Simulation summary

With PBE0-D3(BJ) on r²SCAN+rVV10 geometries, we obtain for the reaction Si-O + HCl → Si-Cl + H-O of one molecule with one Si-O bond in amorphous SiO2 of low density (at one 1.63 Å bond picked as typical, with the attacked Si bonded to 4 O, and the leaving O to 2 Si at an angle of 127° to the bond) (remark: barely checked against measurements; the glass is a bond-switching model; probably about 0.2 eV too low, to judge by coupled cluster on molecules) a TS energy (relative to the isolated molecule and bare glass) of 1.60 eV and a barrier to reaction from the molecule's energetically most favourable state beside the bond of 2.00 eV. Calculations on the reaction Hf-O + NH3 → Hf-NH2 + H-O of one molecule with one Hf-O bond in amorphous Hf2Si2O5N2 network (lowest located in a site search for this bond type) with rev-vdW-DF2 on r²SCAN+rVV10 geometries (remark: barely checked against measurements; a learned potential made the glass; probably about 0.2 eV too low, to judge by coupled cluster on molecules; the search is unsure in glasses with a metal; includes a lasting rearrangement of the glass) yield a TS energy (relative to the isolated molecule and bare glass) of -0.17 eV. With r²SCAN+rVV10, we obtain for the reaction Ge-O + HCl → Ge-Cl + H-O of one molecule with one Ge-O bond in amorphous GeO2 network (attack on Ge bonded to 4 O, cleaving one typical 1.74 Å bond to O that bridges 2 Ge at 126°) (remark: barely checked against measurements; a learned potential made the glass; probably about 0.2 eV too low, to judge by coupled cluster on molecules; the highest of 2 saddles; the attacked bond doesn't fully break) a TS energy (relative to the isolated molecule and bare glass) of 0.63 eV and a barrier to reaction from the molecule's energetically most favourable state beside the bond of 0.83 eV. Calculations on the reaction Ge-Ge + HF → Ge-F + H-Ge of one molecule with one Ge-Ge bond in amorphous GeSe network (single Ge–Ge bond (2.62 Å) chosen for a low TS energy, attacked Ge with 2 Se and 2 Ge neighbours, leaving Ge with 1 Se and 2 Ge neighbours at angles of 81° and 101° to the bond) with r²SCAN on r²SCAN+rVV10 geometries (remark: barely checked against measurements; a learned potential made the glass; other bonds change too; probably about 0.2 eV too low, to judge by coupled cluster on molecules) yield a TS energy (relative to the isolated molecule and bare glass) of 1.04 eV and a barrier to reaction from the molecule's energetically most favourable state beside the bond of 0.68 eV. With PBE0-D3(BJ) on r²SCAN+rVV10 geometries, we obtain for the reaction Se-Se + H2S → Se-SH + H-Se of one molecule with one Se-Se bond in amorphous GeSe2 network (lowest located in a site search for this bond type) (remark: barely checked against measurements; a learned potential made the glass; probably about 0.2 eV too low, to judge by coupled cluster on molecules; a higher saddle may lie on the way) a TS energy (relative to the isolated molecule and bare glass) of 0.73 eV. With rev-vdW-DF2 on r²SCAN+rVV10 geometries, we obtain for the reaction Si-H + CH3OH → Si-OCH3 + H2 of one molecule with one Si-H bond in amorphous Si:H at 10 at.% H concentration (cell composition H12Si108) (lowest located in a site search for this bond type) (remark: barely checked against measurements; a learned potential made the glass; some cells of the glass have a lower form; probably about 0.2 eV too low, to judge by coupled cluster on molecules) a TS energy (relative to the isolated molecule and bare glass) of 1.13 eV. With PBE0-D3(BJ) on r²SCAN+rVV10 geometries, we obtain for the reaction Sn-O + H2 → Sn-H + H-O of one molecule with one Sn-O bond in amorphous SnO2 network (at one typical bond) (remark: barely checked against measurements; a learned potential made the glass; probably about 0.2 eV too low, to judge by coupled cluster on molecules; the search is unsure in glasses with a metal; reducing the cations instead may be far more favourable; many such bonds gave no path; the attacked bond doesn't fully break) a TS energy (relative to the isolated molecule and bare glass) of 2.13 eV. With PBE0-D3(BJ) on r²SCAN+rVV10 geometries, we obtain for the reaction C-C + HBr → C-Br + H-C of one molecule with one C-C bond in hydrogenated amorphous carbon (a-C:H) with 36% H (modelled as C96H54) (mean over 2 typical bonds) (remark: barely checked against measurements; the glass is a bond-switching model; probably about 0.2 eV too low, to judge by coupled cluster on molecules; many such bonds gave no path; at some sites the product is barely a minimum) a TS energy (relative to the isolated molecule and bare glass) of 3.36 eV and a barrier to reaction from the molecule's energetically most favourable state beside the bond of 2.38 eV. With r²SCAN on r²SCAN+rVV10 geometries, we obtain for the reaction Ge-S + H2 → Ge-H + H-S of one molecule with one Ge-S bond in amorphous GeS2 (at one 2.33 Å bond picked for a low transition state, with the attacked Ge bonded to 4 S, and the leaving S to 3 Ge at angles of 76° and 81° to the bond) (remark: barely checked against measurements; a learned potential made the glass; probably about 0.2 eV too low, to judge by coupled cluster on molecules; a higher saddle may lie on the way) a TS energy (relative to the isolated molecule and bare glass) of 0.68 eV and a barrier to reaction from the molecule's energetically most favourable state beside the bond of 0.63 eV. Calculations on the reaction Si-O + H2 → Si-H + H-O of one molecule with one Si-O bond in amorphous ZrSiO4 network (average of 3 typical bonds) with r²SCAN+rVV10 (remark: barely checked against measurements; a learned potential made the glass; probably about 0.2 eV too low, to judge by coupled cluster on molecules; the search is unsure in glasses with a metal; at some sites the attacked bond doesn't fully break) yield a TS energy (relative to the isolated molecule and bare glass) of 2.45 eV. With rev-vdW-DF2 on r²SCAN+rVV10 geometries, we obtain for the reaction Si-O + NH3 → Si-NH2 + H-O of one molecule with one Si-O bond in amorphous Y2Si2O7 network (one representative site: d(Si–O) = 1.64 Å, attacked Si neighbors 4 O, leaving O neighbors 2 Si + 1 Y, ∠Si–O–X = 101°, 121° from this bond) (remark: barely checked against measurements; a learned potential made the glass; other bonds change too; probably about 0.2 eV too low, to judge by coupled cluster on molecules; the search is unsure in glasses with a metal; the highest of 2 saddles; includes a lasting rearrangement of the glass) a TS energy (relative to the isolated molecule and bare glass) of 2.34 eV. Calculations on the reaction Si-Si + CH3OH → Si-OCH3 + H-Si of one molecule with one Si-Si bond in amorphous SiC:H with a hydrogen content of 42 at.% (simulation cell Si40C44H60) (lowest located in a site search for this bond type) with rev-vdW-DF2 on r²SCAN+rVV10 geometries (remark: barely checked against measurements; the glass is a bond-switching model; probably about 0.2 eV too low, to judge by coupled cluster on molecules) yield a TS energy (relative to the isolated molecule and bare glass) of 1.22 eV. With rev-vdW-DF2 on r²SCAN+rVV10 geometries, we obtain for the reaction Si-O + CH3OH → Si-OCH3 + H-O of one molecule with one Si-O bond in amorphous SiO2 with one OH group to six Si (modelled as Si36O75H6) (lowest found in a search over such bonds) (remark: barely checked against measurements; the glass is a bond-switching model; probably about 0.2 eV too low, to judge by coupled cluster on molecules) a TS energy (relative to the isolated molecule and bare glass) of 0.21 eV. With r²SCAN+rVV10, we obtain for the reaction Si-O + H2 → Si-H + H-O of one molecule with one Si-O bond in amorphous MgSiO3 network (one representative site: d(Si–O) = 1.73 Å, attacked Si neighbors 4 O, leaving O neighbors 2 Si + 1 Mg, ∠Si–O–X = 94°, 158° from this bond) (remark: barely checked against measurements; a learned potential made the glass; other bonds change too; probably about 0.2 eV too low, to judge by coupled cluster on molecules; the search is unsure in glasses with a metal; a higher saddle may lie on the way) a TS energy (relative to the isolated molecule and bare glass) of 2.59 eV and a barrier to reaction from the molecule's energetically most favourable state beside the bond of 1.55 eV. Calculations on the reaction Sb(CH3)3(g) → Sb(CH3)2* + CH3* (dissociative adsorption; Sb(CH3)2 goes to the Si rest atom and CH3 to the Si adatom) at an adatom and the nearest rest atom (bare Si and bare Si) on clean Si(111)-2×2 adatom surface (periodic surface cell, 1.54 nm²) with r²SCAN+rVV10 (remark: this method missed its lab check on barriers; a spin crossing wasn't calculated; the path was followed in a higher electronic state) yield a transition state energy with respect to the isolated reactants of -0.11 eV and a reverse barrier height Eb,rev of 2.49 eV. Calculations on the reaction Al-N + H2S → Al-SH + H-N of one molecule with one Al-N bond in amorphous AlN network (lowest located in a site search for this bond type) with r²SCAN+rVV10 (remark: barely checked against measurements; a learned potential made the glass; probably about 0.2 eV too low, to judge by coupled cluster on molecules; the search is unsure in glasses with a metal; the molecule may have easier ways to react; the attacked bond doesn't fully break) yield a TS energy (relative to the isolated molecule and bare glass) of 1.87 eV. Calculations on the reaction Si-O + HCl → Si-Cl + H-O of one molecule with one Si-O bond in borosilicate glass with an atomic ratio B:Si = 4:15 (modeled as Si30B8O72) (attack on Si bonded to 4 O, cleaving one typical 1.62 Å bond to O that bridges 2 Si at 151°) with r²SCAN on r²SCAN+rVV10 geometries (remark: barely checked against measurements; the glass is a bond-switching model; probably about 0.2 eV too low, to judge by coupled cluster on molecules) yield a TS energy (relative to the isolated molecule and bare glass) of 1.82 eV and a barrier to reaction from the molecule's energetically most favourable state beside the bond of 2.05 eV. With PBE0-D3(BJ) on r²SCAN+rVV10 geometries, we obtain for the reaction B-N + HBr → B-Br + H-N of one molecule with one B-N bond in Si28B24N54C8H10 model of amorphous SiBCN with 8 at.% hydrogen (scission of a representative 1.44 Å B–N bond, attacked B attached to 2 N and 1 C, leaving-group N to 2 B and 1 Si at 98° and 129° relative to the scissile bond) (remark: barely checked against measurements; the glass is a bond-switching model; this glass's gap and easiest reactions may be those of defects; probably about 0.2 eV too low, to judge by coupled cluster on molecules; the attacked bond doesn't fully break) a TS energy (relative to the isolated molecule and bare glass) of 2.06 eV and a barrier to reaction from the molecule's energetically most favourable state beside the bond of 0.25 eV. With PBE0-D3(BJ) on r²SCAN+rVV10 geometries, we obtain for the reaction Al-O + HF → Al-F + H-O of one molecule with one Al-O bond in amorphous MgAl2O4 network (one reaction site chosen for a low transition state: 1.76 Å bond, attacked Al 4-fold coordinated by O, leaving O linked to 2 Al and 1 Mg, making angles of 109° and 151° with the bond) (remark: barely checked against measurements; a learned potential made the glass; other bonds change too; probably about 0.2 eV too low, to judge by coupled cluster on molecules; the search is unsure in glasses with a metal; the attacked bond doesn't fully break; a higher saddle may lie on the way) a TS energy (relative to the isolated molecule and bare glass) of -0.37 eV. Calculations on the reaction Si-O + HCl → Si-Cl + H-O of one molecule with one Si-O bond in Si40O40N18C10H14 model of amorphous SiOCN with 11 at.% hydrogen (local geometry of one site picked for low-energy transition and final states: 1.63 Å bond from the attacked Si (4 O ligands) to the leaving O (bound to 2 Si, 144° apart)) with r²SCAN on r²SCAN+rVV10 geometries (remark: barely checked against measurements; the glass is a bond-switching model; probably about 0.2 eV too low, to judge by coupled cluster on molecules) yield a TS energy (relative to the isolated molecule and bare glass) of 0.65 eV and a barrier to reaction from the molecule's energetically most favourable state beside the bond of 0.93 eV. Calculations on the reaction Si-O + H2 → Si-H + H-O of one molecule with one Si-O bond in amorphous La2Si2O7 (at one 1.61 Å bond picked as typical, with the attacked Si bonded to 4 O, and the leaving O to 1 Si and 2 La at angles of 95° and 139° to the bond) with PBE0-D3(BJ) on r²SCAN+rVV10 geometries (remark: barely checked against measurements; a learned potential made the glass; other bonds change too; probably about 0.2 eV too low, to judge by coupled cluster on molecules; the search is unsure in glasses with a metal; the attacked bond doesn't fully break) yield a TS energy (relative to the isolated molecule and bare glass) of 2.45 eV.